First-principles data

Ruddlesden-Popper-type Sr4Ti3O10 with calcium substituting for 2 of the strontium atoms in 2 formula units (lowest arrangement found, stress-free, space group Pc, the ideal Ruddlesden-Popper cell's axes a ≤ b) was studied in PBEsol on r2SCAN+rVV10 geometries (remark: not checked against measurements; the Ruddlesden-Popper cell can't hold tilts that may lower it), where its mean Born effective charge of Ca along a equals 2.33 e, its mean Born effective charge of Ca along b equals 2.33 e, its mean Born effective charge of Ca along c equals 3.07 e, its mean Born effective charge of Sr along a equals 2.49 e, its mean Born effective charge of Sr along b equals 2.49 e and its mean Born effective charge of Sr along c equals 2.51 e.